Simulation summary

compound, symmetry, case, theory, remark, result
amorphous In-Ga-Zn-O (In:Ga:Zn = 1:1:2), -, "O atom (bonded to 2 Ga and 1 Zn; 2.63 Å from the defect) (the higher in coupling of 2 such) at an O vacancy with one H 3.7 Å away (charge -1; as H on metal; the missing O was bonded to 2 Ga and 1 Zn; the metals nearest to the vacant site are Zn at 1.4 Å, In at 1.9 Å, Zn at 2.3 Å, Ga at 3.0 Å and Zn at 3.3 Å)", LAK on r2SCAN geometries, "such values missed their lab check; a learned potential made the glass; metals trap two of the electrons, and in HSE06 such forms are almost never as stable as charge +1", quadrupole coupling C_Q of ¹⁷O 5.83 MHz
"zinc-blende ZnS(110) with 2/3 ML molecular H2S and 1/3 ML dissociated H2S (SH + H), ML counted per top Zn", -, "reaction S-H* + SiH3(NiPr2) → S-SiH3* + HNiPr2 (first ligand exchange), lateral cell area of 1.22 nm²", r2SCAN+rVV10, "this method missed its lab check on barriers; a barrierless path may exist; a lower path may exist; the path ends above the lowest product, and the step's own rise may be far lower; the reference surface relaxed to a lower form", "overall barrier (largest rise from any state to a later one, desorption included) 1.19 eV"
inward diffusion of F at the Ru(0001) surface, -, "the most weakly bound atom of an adsorbed layer of 5.2 F atoms/nm² (3 per cell), with the others left on the surface, from its most stable site on the surface to that 2.15 to 4.3 Å deep", r2SCAN+rVV10 on rescaled rev-vdW-DF2 geometries, not checked against measurements; the saddle leads to a state with a displaced host atom; the saddle leads to a state with another adatom moved, overall barrier (without zero-point energy) 7.92 eV
the reaction HCOOH* → CHOH* + O* on Mo(110) precovered with 7.1 CO per nm², -, 1.12 nm² cell, harmonic transition-state theory on rev-vdW-DF2, "this method missed its lab check on clean surfaces' barriers; the barrier may be far too high, as the top wasn't joined to the reactant; no saddle, as the path falls straight to the products", "log10 of the forward rate constant in s⁻¹ (200 °C) 10.0; log10 of the forward rate constant in s⁻¹ (300 °C) 10.6; log10 of the forward rate constant in s⁻¹ (400 °C) 11.0; log10 of the backward rate constant in s⁻¹ (300 °C, per site at unit coverages) 1.0"
fcc Ir Σ7(321)[-111] symmetric tilt GB with Co solute, -, "on Ir sites, solute coverage 1.21 atoms/nm²", PBEsol + Landauer transport, the same calculation in r2SCAN missed its lab check on pure metals' clean boundaries; what a magnetic solute adds depends strongly on the functional; may not be converged, specific resistance added to the clean boundary's 0.027 fΩ m²; specific resistance 0.751 fΩ m²; mean electron reflection probability 60.3 %; Landauer conductance per area 0.8023 ×10¹⁵ S/m²
indium gallium zinc oxide, #10, "(W_In + O_i) complex, ordered-cation cell, In site, coordination number 6 (O), d_avg = 2.19 Å, M = 1 μB (q = +2), M = 0 μB (q = +1), metastable at q = +1", r2SCAN meta-GGA, "one charge is never the lowest (negative U); the carrier changes its orbital on the way; such barriers missed their lab check, and real ones can be far lower", classical capture barrier from the configuration-coordinate curves (electron capture at charge +2) 0.03 eV
protonolysis reaction Ta(CH3)3Cl2 + CH3C(O)OH → Ta(CH3C(O)O)(CH3)3Cl + HCl in the gas phase, -, -, PBE0-D3(BJ)//ωB97X-D3(BJ), the same calculation in ωB97M-V missed its lab check on transition metals' reaction enthalpies, reaction enthalpy at 298 K 14.0 kJ/mol
"aminated monoclinic HfO2(001), with 3.8 bridging NH2 and 3.8 bridging OH per nm²", -, "Hf atom (bonded to 4 Cl, and to O and N of the surface) of intact adsorbed HfCl4, coverage 0.95 per nm²", HSE06 ΔSCF on r2SCAN+rVV10 geometries, "its lab check passed, but had no case like this; the surface is metastable, as it has a lower form; its calibration, in a metal, may not carry over; less sure for a transition metal in a compound", "core-level Hf 4f7/2 binding energy (from the vacuum level of the adsorbate-free surface, calibrated to one measured line) 21.61 eV"
wurtzite aluminium nitride, -, "(Si_Al + N_i) complex, charge -1, spin 1/2, about C1 symmetry, nucleus: N with 3 Al at 1.84 to 1.95 Å and 1 Si at 1.85 Å, 1.85 Å from the atom with the most spin", r2SCAN on HSE06 geometries, "this charge is never the stable one; the sign means little, as η is near 1", quadrupole coupling eQVzz/h of ¹⁴N -1.27 MHz
amorphous gallium-zinc oxide (5:1 Ga:Zn), -, "Ga atom (bonded to 5 O; to 4 O without the defect; 2.47 Å from the defect) at an O vacancy (charge +2; the missing O was bonded to 2 Ga and 1 Zn; nearest metals Ga at 2.1 Å, Ga at 2.5 Å, Zn at 2.6 Å, Ga at 2.9 Å and Ga at 3.3 Å)", HSE06 on r2SCAN geometries, such values missed their lab check; a learned potential made the glass; includes a lasting rearrangement of the glass, quadrupole coupling C_Q of ⁷¹Ga 9.5 MHz
parallel bilayer of GaSe-type InS sliding from AbbA BccB to AbbA CaaC stacking, -, "site order: bottom to top, uppercase = anion", r2SCAN+rVV10, not checked against measurements, 2D elastic constant C11 of one layer 67.3 N/m; 2D elastic constant C12 of one layer 20.9 N/m
LaCl3(10-10) facet, -, "reaction La(PF3)* + 3 Cl* → La vacancy + LaCl3(PF3)(g) at a top La atom (originally bonded to 8 Cl), A = 1.96 nm² per surface cell", rev-vdW-DF2//r2SCAN+rVV10, not checked against measurements, desorption energy of the etch product 4.51 eV